When an O atom (neighbours Ga at 1.88 Å (which has 4 O), Ga at 1.89 Å (4 O), Ga at 2.01 Å (4 O); 2.16 Å from the defect) at an O vacancy holding one H (charge +1; as H on metal; the missing O was bonded to 2 In and 2 Ga; nearest metals Ga at 1.8 Å, In at 2.1 Å, Ga at 2.3 Å, In at 2.5 Å and In at 3.6 Å) in a-InGaZnO₄ obtained at a quenching rate of 270 K ps⁻¹ is calculated with HSE06 ΔSCF on r2SCAN geometries (remark: not checked against measurements; a learned potential made the glass; without the cell's charged background, about 0.2 eV higher per unit of positive charge), the XPS chemical shift ΔEb of the O 1s level relative to its mean in the defect-free film is 0.76 eV.